Within GGA-PBEsol, Al diffusion along the Σ11 (113)[1-10] symmetric tilt grain boundary in fcc Rh (remark: the same calculation in r2SCAN missed its lab check) is found to have a migration barrier of the Al_Rh–V_Rh complex in the [1-10] direction of 0.94 eV, a migration barrier of the Al_Rh–V_Rh complex in the [33-2] direction of 1.79 eV, an Em of the Al interstitial/interstitialcy along [1-10] of 2.11 eV and an Em of the Al interstitial/interstitialcy along [33-2] of 2.21 eV.